DFT results

- ZrMoN2 (P-6m2): SevenNet-l3i5 (machine-learned potential) G$_{H}$ 95.78 GPa, E$_{Hill}$ 260.1 GPa, C$_{11}$ 379.3 GPa, C$_{12}$ 215.6 GPa, C$_{13}$ 279.2 GPa, C$_{33}$ 525.9 GPa